Simulation summary

r²SCAN gives a Ga atom (bonded to 4 O; to 5 O without the defect; 3.44 Å from the defect) at an O vacancy holding one H (charge +1; as H on metal; the missing O was bonded to 1 Ga and 2 Zn; nearest metals Zn at 2.0 Å, Ga at 2.1 Å, Zn at 2.3 Å, Ga at 2.9 Å and Ga at 3.2 Å) in amorphous gallium-zinc oxide (1:1 Ga:Zn) (remark: not checked against measurements; a learned potential made the glass; without the cell's charged background, about 0.2 eV higher per unit of positive charge; with the core hole its sign may differ) an initial-state Ga 1s binding-energy shift (relative to its element's mean in the defect-free film) of 0.23 eV and an initial-state Ga 1s binding-energy shift (relative to the same atom without the defect) of 0.38 eV.

r²SCAN gives a Ga atom (bonded to 4 O; 3.05 Å from the defect) at an O vacancy (charge +2; the missing O was bonded to 3 In; nearest metals In at 2.0 Å, In at 2.3 Å, In at 2.4 Å, Ga at 3.1 Å and Ga at 3.4 Å) in amorphous In-Ga-Zn oxide (In:Ga:Zn = 3:2:1) (remark: not checked against measurements; a learned potential made the glass; without the cell's charged background, about 0.2 eV higher per unit of positive charge; with the core hole its sign may differ) an initial-state Ga 1s binding-energy shift (relative to its element's mean in the defect-free film) of -0.25 eV and an initial-state Ga 1s binding-energy shift (relative to the same atom without the defect) of -0.28 eV.

r²SCAN predicts that a Ga atom (neighbours O at 1.81, 1.84, 1.86 and 1.90 Å; nearest metal Ga at 2.70 Å; 3.43 Å from the defect) at an O vacancy (charge +2; the missing O was bonded to 1 In and 2 Ga; nearest metals Ga at 2.1 Å, In at 2.1 Å, Ga at 2.2 Å, Ga at 2.6 Å and Ga at 3.4 Å) in amorphous indium-gallium oxide (1:2 In:Ga) (remark: not checked against measurements; a learned potential made the glass; without the cell's charged background, about 0.2 eV higher per unit of positive charge; with the core hole its sign may differ) has an initial-state Ga 1s binding-energy shift (relative to its element's mean in the defect-free film) of 0.38 eV and an initial-state Ga 1s binding-energy shift (relative to the same atom without the defect) of 0.35 eV.

r²SCAN gives a Ga atom (bonded to 5 O; to 4 O without the defect; 2.29 Å from the defect) (the lower in shift of 2 such) at interstitial H (charge -1; as a hydroxyl; nearest metals Ga at 2.3 Å, Ga at 2.3 Å, Zn at 3.0 Å, Ga at 3.0 Å and Ga at 3.1 Å) in amorphous gallium-zinc oxide (5:1 Ga:Zn) (remark: not checked against measurements; a learned potential made the glass; the structure isn't a minimum in HSE06; metals trap two of the electrons; without the cell's charged background, about 0.2 eV higher per unit of positive charge; with the core hole its sign may differ) an initial-state Ga 1s binding-energy shift (relative to its element's mean in the defect-free film) of -0.45 eV and an initial-state Ga 1s binding-energy shift (relative to the same atom without the defect) of -0.05 eV.